Computed values

crystal & case & method & remark & result \\
\hline
aqueous reaction Si(NHSiH$_{3}$)(NH$_{2}$)$_{2}$-NHSiH$_{3}$ + HF + HCl (Si–N cleavage, silicon nitride cluster model) & associative route in 1 M pre-associated etchant with 3 extra explicit solvent waters & PBE0-D3(BJ)/SMD//B3LYP-D4 & this method missed its lab check & Gibbs free energy of the third intermediate (adduct) relative to the separated reactants at 25 °C -116.2 kJ/mol; relative Gibbs energy of TS4 (Si-N bond breaking, 25 °C, separated reactants set to zero) -105.7 kJ/mol; Gibbs free energy of the product complex relative to the separated reactants at 25 °C -122.7 kJ/mol \\
NH$_{2}$OH-induced Si-O bond rupture in the SiF$_{3}$-OSiH$_{3}$ cluster model of SiO$_{2}$ in aqueous media with the reagent's O as the donor atom & 3 additional explicit water molecules, 1 M etchant, associative mechanism & ωB97M-V/C-PCM//B3LYP-D4 & this method missed its lab check & Gibbs free energy of the third intermediate (adduct) relative to the separated reactants at 25 °C -4.5 kJ/mol; free energy ΔG of the fourth reaction intermediate referenced to infinitely separated reactants (adduct, 25 °C) 30.6 kJ/mol; relative Gibbs energy of intermediate 5 (adduct, 25 °C, separated reactants = 0) 18.1 kJ/mol; free-energy change at 25 °C on going from the separated reactants to the sixth transition state (cleavage of the Si-O bond) 28.6 kJ/mol; Gibbs free energy of the product complex relative to the separated reactants at 25 °C -1.3 kJ/mol \\
the aqueous cleavage of the Si-N bond of Si(NH2)2(OH)-NH2 (a cluster model of silicon nitride) by F⁻ & 3 further explicit waters, etchant at 1 mol/L, associative path & LC-ωPBE-D3(BJ)/SMD//B3LYP-D4 & this method missed its lab check & Gibbs free energy of the third intermediate (adduct) relative to the separated reactants at 25 °C 39.5 kJ/mol \\
the aqueous cleavage of the Sn-O bond of SnF3-OSi(OH)3 (a cluster model of a silicate of Sn) by HF2⁻ & 3 further explicit waters, etchant at 1 mol/L, a path on which the metal first binds the new group & PBE0-D3(BJ)/SMD//B3LYP-D4 & this method missed its lab check; includes the metal's uptake of water; the metal may hold too few waters; forms with a further bridge, which can be much lower, were left out & G$_{rel}$ of intermediate 3 (bond intact, new non-H2O ligand on metal, zero at separated reactants, 25 °C) -149.4 kJ/mol; relative Gibbs energy of TS4 (Sn-O bond breaking, 25 °C, separated reactants set to zero) -88.8 kJ/mol; Gibbs free energy of the product complex relative to the separated reactants at 25 °C -157.6 kJ/mol \\
Si–Si bond cleavage in the silicon cluster model SiHF$_{2}$-SiH$_{3}$ by HF$_{2}$⁻ in the presence of NH$_{4}$⁺ in aqueous solution & associative route in 1 M pre-associated etchant with 3 extra explicit solvent waters & ωB97M-V/SMD//B3LYP-D4 & this method missed its lab check & free-energy change for forming the third intermediate (cleaved bond, new group at the reaction centre) from the separated reactants at 25 °C 33.2 kJ/mol; Gibbs free energy of the product complex relative to the separated reactants at 25 °C -144.6 kJ/mol \\
aqueous cleavage of the Si-O bond of SiF3-OAl(OH)3⁻ (a cluster model of a silicate of Al) by water (helped by H3PO4) & 3 additional explicit water molecules, 1 M etchant, associative mechanism & r²SCAN-D4/SMD//B3LYP-D4 & this method missed its lab check; includes the metal's uptake of water; the metal may hold too few waters; forms with a further bridge, which can be much lower, were left out & Gibbs free energy of the third intermediate (adduct) relative to the separated reactants at 25 °C -12.0 kJ/mol; free energy ΔG of the fourth reaction intermediate referenced to infinitely separated reactants (adduct, 25 °C) -7.4 kJ/mol; Gibbs free energy of the product complex relative to the separated reactants at 25 °C -9.8 kJ/mol \\
HF$_{2}$⁻ attack on a TiF$_{3}$-OTi(OH)$_{3}$ cluster representing TiO$_{2}$ with Ti–O bond rupture in aqueous medium & extra explicit waters: 3, etchant: 1 M, path: new group binds to the metal first & ωB97M-V/C-PCM//B3LYP-D4 & this method missed its lab check; includes the metal's uptake of water; the metal may hold too few waters; forms with a further bridge, which can be much lower, were left out & G$_{rel}$ of intermediate 3 (bond intact, new non-H2O ligand on metal, zero at separated reactants, 25 °C) -113.2 kJ/mol \\
attack by H$_{2}$F$_{3}$⁻(aq) on the SiON model cluster Si(OSiH$_{3}$)(NH$_{2}$)$_{2}$-NHSiH$_{3}$ with rupture of the Si–N bond & 3 additional explicit water molecules, 1 M etchant, associative mechanism & ωB97M-V/SMD//B3LYP-D4 & this method missed its lab check & Gibbs free energy of the third intermediate (adduct) relative to the separated reactants at 25 °C -86.9 kJ/mol; free energy ΔG of the fourth reaction intermediate referenced to infinitely separated reactants (adduct, 25 °C) -40.2 kJ/mol; free energy of the fifth transition state (hydrogen transfer) with respect to the isolated reactants at 25 °C -37.6 kJ/mol; relative Gibbs energy of intermediate 5 (adduct, 25 °C, separated reactants = 0) -43.2 kJ/mol; free-energy change at 25 °C on going from the separated reactants to the sixth transition state (cleavage of the Si-N bond) -29.3 kJ/mol; Gibbs free energy of the product complex relative to the separated reactants at 25 °C -104.0 kJ/mol \\
cleavage of the Sc–O bond of the scandium silicate cluster model Sc(OH)$_{2}$(H$_{2}$O)-OSi(OH)$_{3}$ by HF$_{2}$⁻ in water & extra explicit waters: 3, etchant: 1 M, path: new group binds to the metal first & r²SCAN-D4/SMD//B3LYP-D4 & this method missed its lab check; includes the metal's uptake of water; the metal may hold too few waters; forms with a further bridge, which can be much lower, were left out & G$_{rel}$ of intermediate 3 (bond intact, new non-H2O ligand on metal, zero at separated reactants, 25 °C) -100.5 kJ/mol; relative Gibbs energy of TS4 (Sc-O bond breaking, 25 °C, separated reactants set to zero) -79.5 kJ/mol; Gibbs free energy of the product complex relative to the separated reactants at 25 °C -103.7 kJ/mol \\
wet-etch step in which H$_{3}$PO$_{4}$ in water breaks the Y-O bond of the Y$_{2}$O$_{3}$ cluster model YCl$_{2}$(H$_{2}$O)-OY(OH)$_{2}$(H$_{2}$O) & extra explicit waters: 3, etchant: 1 M, path: new group binds to the metal first & PBE0-D3(BJ)/SMD//B3LYP-D4 & this method missed its lab check; includes the metal's uptake of water; the metal may hold too few waters; forms with a further bridge, which can be much lower, were left out & G$_{rel}$ of intermediate 3 (bond intact, new non-H2O ligand on metal, zero at separated reactants, 25 °C) -134.1 kJ/mol; relative Gibbs energy of TS4 (Y-O bond breaking, 25 °C, separated reactants set to zero) -124.0 kJ/mol \\
the aqueous cleavage of the Si-O bond of Si(OH)F2-OSi(OH)3 (a cluster model of SiO2) by F⁻ with NH4⁺ & 3 further explicit waters, etchant at 1 mol/L, its parts already together, associative path & ωB97M-V/C-PCM//B3LYP-D4 & this method missed its lab check & Gibbs free energy of the third intermediate (adduct) relative to the separated reactants at 25 °C 25.3 kJ/mol; Gibbs free energy of the product complex relative to the separated reactants at 25 °C -16.3 kJ/mol \\
neutral aqueous hydrolysis of Si(OH)F$_{2}$–OSiH$_{3}$ (a cluster mimicking SiO$_{2}$) at the Si–O bond & microsolvated by 4 additional waters, in pure water, associative channel & r²SCAN-D4/SMD//B3LYP-D4 & this method missed its lab check & Gibbs free energy of the third intermediate (adduct) relative to the separated reactants at 25 °C 33.7 kJ/mol; Gibbs free energy of the product complex relative to the separated reactants at 25 °C 10.7 kJ/mol \\
H$_{3}$O⁺-mediated Si–N hydrolysis in the SiN_x cluster model SiF$_{3}$-NHSiH$_{3}$ in aqueous acid & 2 additional explicit water molecules, 1 M etchant, associative mechanism & LC-ωPBE-D3(BJ)/SMD//B3LYP-D4 & this method missed its lab check & Gibbs free energy of the third intermediate (adduct) relative to the separated reactants at 25 °C -4.8 kJ/mol; G$_{rel}$ of TS4 (Si-O scission, H transfer, T = 25 °C, isolated reactants as zero) 33.7 kJ/mol; free energy ΔG of the fourth reaction intermediate referenced to infinitely separated reactants (adduct, 25 °C) 2.3 kJ/mol; Gibbs energy of the fifth transition state relative to the separated reactants (Si-N breaks and 2 H transfers, 25 °C) 31.7 kJ/mol; Gibbs free energy of the product complex relative to the separated reactants at 25 °C -38.2 kJ/mol \\